According to r²SCAN+rVV10 with HSE06 band edges, MoS₂/Sb₂Te₂Se bilayer (remark: this method failed a lab check: barrier for holes) has a valence band lineup (Sb₂Te₂Se measured from MoS₂) of 0.974 eV. According to r²SCAN+rVV10 with HSE06 band edges, PbBi2Te4 on SnSe2 (remark: this method failed a lab check: barrier for holes) has a valence band lineup (SnSe₂ measured from PbBi₂Te₄) of -0.806 eV. At the r²SCAN+rVV10 with HSE06 band edges level, Bi₂Se₃/SiH bilayer (remark: this method failed a lab check: barrier for holes) shows a valence band lineup (SiH measured from Bi₂Se₃) of 0.768 eV. At the r²SCAN+rVV10 with HSE06 band edges level, MgCl2 on MgPSe3 (remark: this method failed a lab check: barrier for holes) shows a valence band lineup (MgPSe₃ measured from MgCl₂) of 2.64 eV. According to r²SCAN+rVV10 with HSE06 band edges, MoSTe/PdS₂ bilayer (remark: this method failed a lab check: barrier for holes) has a valence band lineup (PdS₂ measured from MoSTe) of -1.40 eV. At the r²SCAN+rVV10 with HSE06 band edges level, WSTe on ZrNI (remark: unreliable, as it has next to no gap; this method failed a lab check: barrier for holes) shows a valence band lineup (ZrNI measured from WSTe) of -0.698 eV. According to r²SCAN+rVV10 with HSE06 band edges, WS2 on antimonene (remark: this method failed a lab check: barrier for holes) has a valence band lineup (antimonene measured from WS₂) of 0.954 eV. At the r²SCAN+rVV10 with HSE06 band edges level, Ca(OH)₂/MoSTe bilayer (remark: this method failed a lab check: barrier for holes) shows a valence band lineup (MoSTe measured from Ca(OH)₂) of 1.45 eV. At the r²SCAN+rVV10 with HSE06 band edges level, GeS on PtSSe (remark: this method failed a lab check: barrier for holes) shows a valence band lineup (PtSSe measured from GeS) of -0.442 eV. At the r²SCAN+rVV10 with HSE06 band edges level, BN/phosphorene bilayer (remark: this method failed a lab check: barrier for holes) shows a valence band lineup (phosphorene measured from BN) of 1.34 eV. According to r²SCAN+rVV10 with HSE06 band edges, CdBr₂/phosphorene bilayer (remark: this method failed a lab check: barrier for holes) has a valence band lineup (phosphorene measured from CdBr₂) of 2.52 eV. According to r²SCAN+rVV10 with HSE06 band edges, ZrSe₃/ZrNCl bilayer (remark: this method failed a lab check: barrier for holes) has a valence band lineup (ZrNCl measured from ZrSe₃) of -1.62 eV. According to r²SCAN+rVV10 with HSE06 band edges, antimonene/WSe₂ bilayer (remark: this method failed a lab check: barrier for holes) has a valence band lineup (WSe₂ measured from antimonene) of -0.344 eV. According to r²SCAN+rVV10 with HSE06 band edges, Mo0.5W0.5S2 on MoSSe (remark: this method failed a lab check: barrier for holes) has a valence band lineup (MoSSe measured from Mo₀.₅W₀.₅S₂) of 0.453 eV. According to r²SCAN+rVV10 with HSE06 band edges, YOI on WSeTe (remark: this method failed a lab check: barrier for holes) has a valence band lineup (WSeTe measured from YOI) of 2.26 eV. According to r²SCAN+rVV10 with HSE06 band edges, ZrSeS on ZrS2 (remark: this method failed a lab check: barrier for holes) has a valence band lineup (ZrS₂ measured from ZrSeS) of -0.743 eV. At the r²SCAN+rVV10 with HSE06 band edges level, MgAl₂Se₄/MoSe₂ bilayer (remark: this method failed a lab check: barrier for holes) shows a valence band lineup (MoSe₂ measured from MgAl₂Se₄) of -0.212 eV. According to r²SCAN+rVV10 with HSE06 band edges, WS₂/PtTeS bilayer (remark: this method failed a lab check: barrier for holes) has a valence band lineup (PtTeS measured from WS₂) of -0.601 eV. According to r²SCAN+rVV10 with HSE06 band edges, Ca(OH)₂/WS₂ bilayer (remark: this method failed a lab check: barrier for holes) has a valence band lineup (WS₂ measured from Ca(OH)₂) of 0.290 eV. According to r²SCAN+rVV10 with HSE06 band edges, HfS₂/ZrS₂ bilayer (remark: this method failed a lab check: barrier for holes) has a valence band lineup (ZrS₂ measured from HfS₂) of -0.109 eV. At the r²SCAN+rVV10 with HSE06 band edges level, GaS/PtTeSe bilayer (remark: this method failed a lab check: barrier for holes) shows a valence band lineup (PtTeSe measured from GaS) of 1.21 eV. At the r²SCAN+rVV10 with HSE06 band edges level, Bi₂Se₃/SnS₂ bilayer (remark: this method failed a lab check: barrier for holes) shows a valence band lineup (SnS₂ measured from Bi₂Se₃) of -1.02 eV. At the r²SCAN+rVV10 with HSE06 band edges level, phosphorene/GaGeTe bilayer (remark: this method failed a lab check: barrier for holes) shows a valence band lineup (GaGeTe measured from phosphorene) of -0.00469 eV. At the r²SCAN+rVV10 with HSE06 band edges level, GeBi2Te4 on In2Se3-down (remark: this method failed a lab check: barrier for holes) shows a valence band lineup (In₂Se₃-down measured from GeBi₂Te₄) of -0.133 eV.